r2SCAN with HSE06's shift gives a-Hf22.1Al8.5La5O64.4 (remark: a learned potential made the glass) a calculated Tauc gap energy E_T of 5.668 eV and a refractive index n at λ = 633 nm of 2.013. r2SCAN+rVV10 predicts that a-Si31.2B3.9O58.4N6.5 (remark: a learned potential made the glass; the cells have voids) has an electronic dielectric constant of 2.31 and a total static dielectric constant of 4.13. r2SCAN+rVV10 gives amorphous P15Ge5Te45S35 (remark: a learned potential made the glass; the alloy has partly unmixed; this method failed its lab check; its conductivities tend to be low) an AF thermal conductivity at 100 K of 0.120 W/mK, an AF thermal conductivity at 150 K of 0.126 W/mK, an AF thermal conductivity at 200 K of 0.129 W/mK, an AF thermal conductivity at 250 K of 0.130 W/mK, an AF thermal conductivity at 400 K of 0.132 W/mK and an AF thermal conductivity at 500 K of 0.132 W/mK. r2SCAN with HSE06's shift gives a-Si24.1B10.1Li1.8O64.1 (remark: a learned potential made the glass) a calculated Tauc gap energy E_T of 7.921 eV and a refractive index n at λ = 633 nm of 1.477.